First-principles data

We ran GGA-PBE on trigonal TiSnSi2O8 (P3m1) (remark: doubtful: it includes the strain energy of another functional's geometry) and found that its energy relative to the composition-weighted average of TiSi3O8 and TiSn3O8 in their P3m1 forms is -4.494 meV per atom.